Q: What does SCAN+rVV10 give for BrCaI<sub>2</sub>K(010) surface (P2<sub>1</sub>/m) (slab thickness = 9.2 Å) (remark: doubtful: it includes the strain energy of another functional's geometry)?
A: The surface energy is 0.26 J/m2.

Task: estimate the DFT-HSE06 result for PdTe(11-20) surface (R3m) (slab thickness = 22.1 Å) (remark: doubtful: it includes the strain energy of another functional's geometry).
Answer: surface energy 0.34 J/m2

Task: estimate the DFT-PBEsol result for CHf<sub>6</sub>N<sub>2</sub>(11-20) surface (P-31m) (slab thickness = 5.6 Å).
Answer: surface energy 2.67 J/m2

Q: What does DFT (LDA) give for KScSeTe(11-20) surface (R3m) (slab thickness = 4.1 Å) (remark: doubtful: it includes the strain energy of another functional's geometry)?
A: The surface energy is 0.41 J/m2.

Task: estimate the DFT-HSE06 result for Co<sub>9</sub>Ta<sub>2</sub>W(0001) surface (P-3m1) (slab thickness = 12.4 Å) (remark: doubtful: it includes the strain energy of another functional's geometry).
Answer: surface energy 3.06 J/m2

Q: What does DFT-HSE06 give for IrNb<sub>2</sub>Pd(110) surface (P4/mmm) (slab thickness = 7.9 Å) (remark: doubtful: it includes the strain energy of another functional's geometry)?
A: The surface energy is 2.43 J/m2.

Task: estimate the DFT-HSE06 result for HfSi<sub>3</sub>Ta<sub>4</sub>(100) surface (I4/mcm) (slab thickness = 10.0 Å) (remark: doubtful: it includes the strain energy of another functional's geometry).
Answer: surface energy 2.68 J/m2

Q: What does DFT (LDA) give for F<sub>6</sub>GeLiRb(11-20) surface (P312) (slab thickness = 10.4 Å)?
A: The surface energy is 0.83 J/m2.

Task: estimate the N12-SX result for ordered Mg<sub>0.25</sub>Cd<sub>0.75</sub>S<sub>0.25</sub>Te<sub>0.75</sub>(11-20) surface (P3m1) (slab thickness = 8.9 Å) (remark: doubtful: it includes the strain energy of another functional's geometry).
Answer: surface energy 0.15 J/m2

Q: What does rev-vdW-DF2 give for HfPd<sub>4</sub>Pt<sub>3</sub>(010) surface (Immm) (slab thickness = 6.0 Å) (remark: doubtful: it includes the strain energy of another functional's geometry)?
A: The surface energy is 2.24 J/m2.

Q: What does DFT-r2SCAN give for the (100) surface of YPd2Ga (Pnma) (7.3 Å film)?
A: The surface energy is 1.58 J/m2.

Q: What does DFT (LDA) give for the (100) surface of HgC4N2H4Br2 (C2/m) (17.9 Å film) (remark: doubtful: it includes the strain energy of another functional's geometry)?
A: The surface energy is 0.08 J/m2.

Q: What does r²SCAN+SOC give for Ag<sub>3</sub>BrI<sub>2</sub>(010) surface (Imm2) (slab thickness = 20.2 Å) (remark: doubtful: it includes the strain energy of another functional's geometry)?
A: The surface energy is 0.09 J/m2.

Task: estimate the PET-OMAD-S (machine-learned potential) result for HfRuSi(100) surface (Pnma) (slab thickness = 15.9 Å).
Answer: surface energy 2.61 J/m2

Q: What does r²SCAN+SOC give for PdRh<sub>4</sub>Ta<sub>5</sub>(101) surface (P4/mmm) (slab thickness = 8.4 Å) (remark: doubtful: it includes the strain energy of another functional's geometry)?
A: The surface energy is 2.75 J/m2.

Q: What does r²SCAN+D3(BJ) give for the (110) surface of LiCdBO3 (P-1) (13.1 Å film) (remark: doubtful: it includes the strain energy of another functional's geometry)?
A: The surface energy is 1.16 J/m2.